| compound | space group | method | result |
|---|---|---|---|
| MgZn2SeTe2 | P3m1 | PET-OMat-S+D3(BJ) (machine-learned potential) | Hill shear modulus 17.94 GPa; E_VRH 47.65 GPa; elastic stiffness constant C11 72.87 GPa; elastic stiffness constant C12 32.57 GPa; elastic stiffness constant C13 28.97 GPa; elastic stiffness constant C33 89.01 GPa |
| ScSbSe | I4/mmm | PBEsol | Hill shear modulus 37.08 GPa; E_VRH 95.86 GPa; elastic stiffness constant C11 136.6 GPa; elastic stiffness constant C12 84.24 GPa; elastic stiffness constant C13 25.97 GPa; elastic stiffness constant C33 151.8 GPa |
| Zr2AuAg | P4/mmm | PET-OMat-S (machine-learned potential) | Hill shear modulus 21.54 GPa; E_VRH 60.64 GPa; elastic stiffness constant C11 108.8 GPa; elastic stiffness constant C12 104.2 GPa; elastic stiffness constant C13 107.2 GPa; elastic stiffness constant C33 152.3 GPa |
| BeCuAgSnTe4 | I-4 | MACE-MPA-0 (machine-learned potential) | Hill shear modulus 17.47 GPa; E_VRH 46.32 GPa; elastic stiffness constant C11 58.96 GPa; elastic stiffness constant C12 37.06 GPa; elastic stiffness constant C13 37.03 GPa; elastic stiffness constant C33 58.38 GPa |
| CaScNi2As2 | P-3m1 | PET-OMat-S (machine-learned potential) | Hill shear modulus 28.17 GPa; E_VRH 74.81 GPa; elastic stiffness constant C11 176.8 GPa; elastic stiffness constant C12 73.24 GPa; elastic stiffness constant C13 76.20 GPa; elastic stiffness constant C33 58.73 GPa |
| HgZn3Se2Te2 | P3m1 | SevenNet-0+D3(BJ) (machine-learned potential) | Hill shear modulus 12.27 GPa; E_VRH 34.11 GPa; elastic stiffness constant C11 65.55 GPa; elastic stiffness constant C12 43.84 GPa; elastic stiffness constant C13 39.97 GPa; elastic stiffness constant C33 86.57 GPa |
| Cu2Ga4As2SeS3 | C2 | PET-MAD-S 1.6 (machine-learned potential) | Hill shear modulus 34.90 GPa; E_VRH 89.61 GPa; highest phonon frequency at q = 0 for the cell used in the calculation 322.6 1/cm; formation energy referenced to the I-4m2 phases of CuGa2AsSe2 and CuGa2AsS2 0.647 meV/atom; Poisson's ratio (Voigt–Reuss–Hill average) 0.284; longitudinal wave velocity of the polycrystalline aggregate 4.854 km s⁻¹ |
| ScTaTiFe3 | I4/mmm | PET-OMat-S (machine-learned potential) | Hill shear modulus 85.19 GPa; E_VRH 218.6 GPa; highest phonon frequency at q = 0 for the cell used in the calculation 325.5 1/cm; formation energy referenced to the P4/mmm phases of ScTi2Fe3 and ScTa2Fe3 -21.83 meV/atom; Poisson's ratio (Voigt–Reuss–Hill average) 0.283; longitudinal wave velocity of the polycrystalline aggregate 5.692 km s⁻¹ |